Calculated properties

Task: estimate the HSE06-D3//r2SCAN+rVV10 result for CO adsorbed on silanol-terminated α-cristobalite SiO₂(101), 4.9 single (non-geminal) silanols per nm² (0.61 intact molecules per nm²) (remark: the same calculation in r2SCAN+rVV10 missed its lab check).
Answer: Ead (negative values indicate attraction to the surface) -0.24 eV

Q: What does RPBE give for NH₃ on clean W(110) (0.88 intact molecules per nm²) (remark: the same calculation in r2SCAN+rVV10 missed its lab check)?
A: The Ead (negative values indicate attraction to the surface) is -0.78 eV.

Q: What does HSE06-D3//r2SCAN+rVV10 give for In(NMe2)3 adsorbed on fluorinated bixbyite In2O3(111), with 10.1 F per nm² (0.56 intact molecules per nm²) (remark: not checked against measurements; the gap nearly closes, so it's sensitive to the cell and method; one of several forms of this termination; counts from the monomer, though the vapour can be largely dimers; a bond of the surface opens)?
A: The Ead (negative values indicate attraction to the surface) is -3.84 eV.

Task: estimate the r2SCAN+rVV10//rev-vdW-DF2 result for SiH2Cl2 adsorbed on Si/Ti-terminated Ti5Si3(0001) (remark: the same calculation in rev-vdW-DF2 missed its lab check; run without spin, with rev-vdW-DF2's change with spin added; the program warned about an electronic state; some starts fell apart, so it may be short-lived).
Answer: adsorption energy, with more negative values meaning stronger binding -2.83 eV and ΔE_form with HCl, SiH₄ and H₂ gases as the energy reference -4.50 eV